Simulation summary

BaScAuS3 (P21/m), (010) slab, slab thickness = 3.9 Å by DFT-r2SCAN -> electron affinity χ 2.52 eV
Cs3Au2I (C2/c) by DFT-r2SCAN -> ΔHf -0.83 eV/atom
LaIrAl (P-62m) by PET-OMat-S (machine-learned potential) -> modulus of rigidity (Hill average) 33.45 GPa, VRH Young's modulus 90.48 GPa, single-crystal elastic constant C11 129.6 GPa, single-crystal elastic constant C12 70.71 GPa, single-crystal elastic constant C13 96.35 GPa, single-crystal elastic constant C33 156.4 GPa
Nb2Ge (I4/mcm), Zr substituting for Nb, 1 in 16 by PET-OMAD-S (machine-learned potential) -> energy of substitution -0.45 eV
AgAl5 (P3m1), neutral Vac_Al center (site 2 of 10), Al-rich limit, 48-atom supercell by DFT-r2SCAN -> E_f 0.44 eV
Lu2ZnO4 (C2/m) by DFT-HSE06 -> calculated largest gap near EF 4.423 eV, calculated energy separation between the highest filled and lowest empty states 4.423 eV
AuAgIn (I4mm), (110) slab, slab thickness = 15.2 Å by DFT-PBEsol -> electronic DOS in a window of about ±0.2 eV centered on the Fermi energy 0.276 states/eV per atom
Rb2CaZn2Se4 (C2/m), neutral Zn_i center, vs. pure elements, 36 atoms/cell by AM05 (remark: doubtful: it includes the strain energy of another functional's geometry) -> E_f 2.22 eV
MoO2, (111) film, about 8 Å thick, with Se for the outermost O by PBEsol+DMFT -> long-time d-shell moment in the paramagnet (maximum over sites) 1.829 μ_B, maximum equal-time d-shell moment 2.160 μ_B
RbKPtTe2 (Imm2), Na_Rb center, 1 out of 8 by HISS -> calculated largest gap near EF 1.813 eV, calculated energy separation between the highest filled and lowest empty states 1.813 eV
Bi6TeO12 (R-3), S_O center (next to 1 Te), 1 out of 24 by DFT-HSE06 -> c-axis length 9.430 Å, mean shortest interatomic distance from the doping site 2.413 Å, relative change in volume per atom 3.939 %
Hf9TaNb2O3 (P-3m1) by AM05 (remark: doubtful: it includes the strain energy of another functional's geometry) -> enthalpy of mixing ΔH_mix from the Pm-3m end members Hf3NbO and Hf3TaO -0.245 meV per atom
NiCu3 (P4/mmm), (110) slab, slab thickness = 3.5 Å by DFT (LDA) (remark: doubtful: it includes the strain energy of another functional's geometry) -> surface energy γ 2.21 J/m²
Pd4Ag (Immm), (001) surface, 6.9 Å film by N12 -> electronic DOS in a window of about ±0.2 eV centered on the Fermi energy 1.877 states/eV per atom
NpPd2Si2 (I4/mmm), (100) slab, slab thickness = 4.0 Å by PBEsol+SOC (remark: not the ground state) -> vacuum work function 4.25 eV
TaNb3Fe12 (Im-3m) by DFT-PBEsol -> magnetic moment 0.70 μB/atom